Calculated properties

Calculations on V2FePt6 (10-10) (P-62m) (6.4 Å film) with r2SCAN (remark: not the ground state) yield a mean distance to the closest neighbouring atom of 2.597 Å, a film thickness (nucleus to nucleus) of 4.700 Å and a smallest interatomic separation of 2.532 Å. Calculations on the (101) surface of U2Cu4As5 (I4/mmm) (11.7 Å film) with PBEsol yield a mean distance to the closest neighbouring atom of 2.543 Å, a film thickness (nucleus to nucleus) of 10.66 Å and a smallest interatomic separation of 2.321 Å.